Calculated properties

Q: What does DFT (PBEsol) give for a Co(Au) center in L12 Au3Cu (1/24 substitution)?
A: The substitution energy is 0.82 eV.